Computed values

Within Hartree-Fock, EuCuSF in P4/nmm is found to have a highest spin magnetic moment among all atomic sites of 6.806 μ_B.
Ru$_{2}$Pt$_{2}$PdMn$_{2}$Ni in C2/m was studied in DFT-r2SCAN (remark: doubtful), where its net magnetic moment μ equals 0.83 μ_B/atom.
Within SevenNet-0 (machine-learned potential), Li$_{2}$YScS$_{4}$ in P2/m is found to have a shear modulus (VRH average) of 21.08 GPa, an E$_{VRH}$ of 55.50 GPa, an isotropic Poisson ratio (VRH) of 0.316, a polycrystalline P-wave velocity of 5.137 km s⁻¹, a transverse elastic wave velocity in the polycrystal of 2.663 km s⁻¹ and an elastic Debye temperature θ$_{D}$ of 331.0 K.
Within DD-RSH-CAM, MgSnSSe in P63mc is found to have a theoretical band gap of 1.87 eV.
SrFeRuO$_{6}$ in P$\bar{3}$1m was studied in DFT-PBEsol, where its atomic volume equals 12.9 Å^3/atom.
Within B1WC, Ag$_{3}$CuY$_{4}$Te$_{8}$ in P$\bar{4}$ is found to have a theoretical direct gap E$_{g}$,dir of 2.590 eV.
Within DFT-r2SCAN, ScZr$_{2}$Rh$_{4}$Zn in R$\bar{3}$m (biaxially strained by +3% in the (11$\bar{2}$0) plane) is found to have an atomic volume of 16.7 Å^3/atom.
Ga$_{3}$AlAsBi$_{3}$ in Pmm2 was studied in DFT-r2SCAN, where its atomic volume equals 29.5 Å^3/atom.
CaCuBi in F-43m was studied in SOGGA, where its transverse elastic wave velocity in the polycrystal equals 2.190 km s⁻¹ and its elastic Debye temperature θ$_{D}$ equals 252.4 K.
Within revTPSS, NaLaPb$_{2}$O$_{6}$ in P4/mmm is found to have a DOS near E$_{F}$ (about ±0.2 eV) of 0.205 states/eV per atom.
RbKP$_{6}$ in P4/mcc was studied in DFT-PBEsol, where its atomic volume equals 30.4 Å^3/atom.
Nb2W5 in R-3m was studied in DFT-r2SCAN, where its unit-cell edge length a equals 4.526 Å, its c equals 19.47 Å, its ρ$_{calc}$ equals 15.94 g cm⁻³ and its mean nearest-neighbour distance equals 2.744 Å.
Within SevenNet-l3i5 (machine-learned potential), Hf$_{2}$Ti$_{2}$Al$_{3}$ in P6/mmm (+3% [1$\bar{1}$00] uniaxial strain, lateral dimensions fixed) is found to have a strain energy per atom of 9.264 meV atom⁻¹ and a uniaxial normal stress (compression negative) of 5.239 GPa.
Within optB88-vdW, C$_{4}$H$_{9}$Cl$_{2}$F$_{3}$O$_{3}$PTeSb in P2$_{1}$/c is found to have a m$_{h}$* (harmonic average over directions) of 3.989 mₑ.
Within WC, Mg2FeO4 in Cmmm (spins up-up-down) is found to have a DOS near E$_{F}$ (about ±0.4 eV) of 0.443 states/eV per atom, a spin polarisation near the Fermi level of -32.92 %, a highest spin magnetic moment among all atomic sites of 1.702 μ_B and a total energy with respect to the ferromagnetically initialised state of -2.961 meV per Fe atom.
TiPtAg$_{2}$ in P2$_{1}$/m was studied in DFT-HSE06, where its DOS near E$_{F}$ (about ±0.2 eV) equals 0.333 states/eV per atom.